First-principles data

Task: estimate the r2SCAN+U result for monoclinic manganese(III) sulfate (space group C2/c).
Answer: depth of the other spin channel's band edge below the valence band maximum 0.21 eV and opposite-spin CBM relative to the overall CBM 2.49 eV

Task: estimate the r2SCAN+U result for CrO(PO4) (space group Pnma).
Answer: mean atomic volume 12.0 Å^3/atom

Task: estimate the r²SCAN result for Na2PaTiS4 (space group P2/m).
Answer: occupation n_6d per Pa atom 2.7, occupation n_5f per Pa atom 1.8, band center ε_5f − EF of occupied Pa states -1.83 eV, occupation n_3d per Ti atom 2.7, band center ε_3d − EF of occupied Ti states -2.18 eV and occupation n_3p per S atom 4.7

Task: estimate the r²SCAN result for orthorhombic Nb3Co5 (space group Cmmm).
Answer: Curie–Weiss temperature 235 K

Q: What does r²SCAN give for orthorhombic RhPt3Al2 (space group Pmc21)?
A: The real permittivity ε′ at 633 nm is -2.9 and the dielectric loss factor ε″ at 633 nm wavelength is 25.

Task: estimate the r2SCAN+U+rVV10 result for trigonal RbBiNiBr6 (space group P312).
Answer: ΔHf -1.00 eV per atom

Q: What does r²SCAN give for orthorhombic YVFe10Co (space group Imm2)?
A: The occupation n_4d per Y atom is 2.4, the band center ε_4d − EF of occupied Y states is -2.40 eV, the occupation n_3d per V atom is 3.9, the band center ε_3d − EF of occupied V states is -2.23 eV, the occupation n_3d per Fe atom is 6.7 and the band center ε_3d − EF of occupied Fe states is -2.55 eV.

Task: estimate the r²SCAN result for MnTi3S6 (space group P-31c).
Answer: density of states at the Fermi level 0.44 per eV per atom

Q: What does r²SCAN give for tetragonal TiMoZn2 (space group P4/mmm)?
A: The Mo NQCC (absolute value) is 0.352 MHz, the highest Mo NQR frequency is 0.105 MHz, the Vzz(Zn) is -5.89 ×10²¹ V/m², the ηQ(Zn) is 0.36, the Zn NQCC (absolute value) is 17.4 MHz and the highest Zn NQR frequency is 5.09 MHz.

Q: What does r²SCAN give for GdPt2Si (space group Pnma)?
A: The saturation magnetic polarisation Js is 1.18 T and the P(EF) is 19 %.

Task: estimate the r2SCAN+rVV10 result for Na3HoI6 (space group C2).
Answer: m* of holes at 4° from the normal to (001) 0.93 mₑ, mh* (4° from a) 2.4 mₑ and mh* along b 3.3 mₑ

Q: What does r²SCAN give for monoclinic MnNiSi2 (space group P21)?
A: The Mn-3d N(EF) per eV per Mn atom is 0.36, the Ni-3d N(EF) per eV per Ni atom is 0.16 and the Si-3p N(EF) per eV per Si atom is 0.061.